Calculated properties

Formula & Symmetry & Case & Method & Remark & Result \\
\hline
gaseous SnH2I & - & name: dihydridoiodotin & G0W0@ωB97X-D3(BJ)//ωB97X-D3(BJ) & not checked against measurements & binding energy of occupied level 7 (counted from the highest, with levels of like energy grouped) 12.5 eV; binding energy of occupied level 8 (counted from the highest, with levels of like energy grouped) 16.1 eV; binding energy of occupied level 9 (counted from the highest, with levels of like energy grouped) 16.8 eV; binding energy of occupied level 10 (counted from the highest, with levels of like energy grouped) 21.1 eV \\
Si & Fd-3m & O on Si's site at the perfect screw dislocation, Burgers vector 1/2⟨110⟩, line along ⟨110⟩, core structure: glide set, reconstructed with a double period, one defect per 15.4 Å of line & r²SCAN & - & distance from O to its nearest atom (at the core, charge 0) 1.68 Å; Löwdin charge of O (at the core, charge 0) -0.78 e; distance of its best site from the core's centre (charge 0) 3.2 Å; excess Voronoi volume of its best site in the clean core (charge 0) 4.8 % \\
α-cristobalite SiO$_{2}$(101) with a single-silanol density of 4.9 nm⁻² & - & band of the O-H stretch of weakly hydrogen-bonded OH bonded to Si (the lower in wavenumber of 2 such; one mode per cell) at the reacting site before the step O-H* + InMe3 → O-InMe2* + CH4, 1.6 nm² surface cell & r2SCAN+rVV10 & not checked against measurements & infrared intensity (per cell, field normal to the surface) 18 km/mol \\
pristine amorphous Al$_{2}$O$_{3}$ & - & etch step CHF3(g) → CF2 (near the surface, with no covalent bond to it) + F (on 1 Al) + H (on 1 O) (CHF3 breaking its C-F bond), cell area 1.11 nm² & r2SCAN+rVV10 & one patch of a glass that a learned potential made; other bonds change too & zero-point correction to the activation barrier (from the adsorbed state) -0.16 eV; zero-point correction to the transition-state energy (relative to the separated reactants) -0.14 eV \\
complex of one nitrogen vacancy and 2 hydrogen atoms near the interface of Si$_{3}$N$_{4}$ on the polar surfaces of Al$_{0.25}$Ga$_{0.75}$N & - & interface 1: metal-face Al$_{0.25}$Ga$_{0.75}$N(0001)/Si$_{3}$N$_{4}$, 1.4 Å into Al$_{0.25}$Ga$_{0.75}$N & HISS & one site in one model; a metastable level in HSE06; its depth differs with its charge; the same calculation in HSE06 missed its lab check & transition level above valence band of Al0.25Ga0.75N (+1/0) 4.27 eV; transition level above valence band of Al0.25Ga0.75N (0/-1) 3.86 eV \\
beta-Si$_{3}$N$_{4}$ & - & aluminum dopant on a silicon site complexed with a magnesium dopant on a silicon site, charge 0, spin 1/2, about C1 symmetry, nucleus: Si with 4 N at 1.72 to 1.74 Å, 1.73 Å from the atom with the most spin, mean of 2 alike & r2SCAN on HSE06 geometries & the isotropic part lacks core polarization & isotropic ²⁹Si hyperfine coupling a 21.6 MHz; axial ²⁹Si hyperfine coupling b (A∥ = a + 2b) 0.22 MHz \\
the reaction N2O* → NO* + N* on Ru(0001) precovered with 2.0 CH2CHCHCH2 per nm² & - & 1.02 nm² cell & RPBE//rev-vdW-DF2 & the clean surface's value is doubtful & energy of the transition state less that on the clean surface, both relative to the gas -0.10 eV \\
MgZnO$_{2}$ & Pmc2$_{1}$, no. 26 & interstitial platinum, ordered alloy & DD-RSH-CAM & this charge state isn't settled & distance from the Pt atom to its nearest neighbour, O (charge +4) 2.00 Å; distance from the Pt atom to its nearest neighbour, O (charge +2) 1.96 Å; distance from the Pt atom to its nearest neighbour, O (charge +1) 1.90 Å; distance from the Pt atom to its nearest neighbour, O (charge 0) 1.97 Å \\
(0001) slab in vacuum with 6 cation layers cleaved from bulk wurtzite ZnO (space group P6_3mc) & - & 2×2 periodicity, 1 O²⁻ per 36 Å² cell added to the positive termination and stripped from the negative one & r2SCAN+rVV10 & not checked against measurements & polar displacement in the film's middle as a share of the bulk's (along the bulk's direction) 102 %; polar displacement of the cations relative to the anions in the film's middle (in-plane magnitude) 0.001 Å; polar displacement of the cations relative to the anions in the film's middle (toward the positive face) 0.640 Å \\
H$_{2}$* on Rh(211) at an acac precoverage of 2.2 nm⁻² & - & 1.78 nm² cell, acac: acetylacetonate & optB88-vdW//rev-vdW-DF2 & the same calculation in rev-vdW-DF2 missed its lab check on clean surfaces; it may split as it lands; the clean surface's cell may differ in width & change in adsorption energy from the clean surface (positive if weaker) 0.38 eV \\
amorphous Al$_{2}$O$_{3}$/amorphous InGaZnO$_{4}$ heterostructure & - & Al atom (bonded to 4 O at 1.68 to 1.87 Å; 3.0 Å from the defect's centre; 1.9 Å into the amorphous Al2O3 from the interface) at an O vacancy with added S (charge +6; 0.9 Å into the amorphous InGaZnO4 from the interface) in a stack & HSE & one small model of the interface; includes a wider rearrangement of the stack; an unsure alignment; atoms move off their sites & intrinsic-atomic-orbital (IAO) charge of Al (ground state) 1.34 e \\
Si$_{22}$C$_{22}$O$_{33}$H$_{66}$ model of organosilicate glass (SiCOH) with a methyl-to-silicon ratio of 1 & - & reaction Si-O + CH3OH → Si-OCH3 + H-O of one molecule with one Si-O bond, one site picked for a low-lying TS, d(Si–O) = 1.63 Å, ∠Si–O–Si = 132°, attacked Si bound to 3 O + 1 C, leaving O to 2 Si & rev-vdW-DF2 on r2SCAN+rVV10 geometries & barely checked against measurements; the glass is a bond-switching model; probably about 0.2 eV too low, to judge by coupled cluster on molecules; the highest of 2 saddles & transition-state energy (relative to the free gas and the empty glass) 0.94 eV; activation barrier (from the molecule's lowest state beside the bond) 1.40 eV \\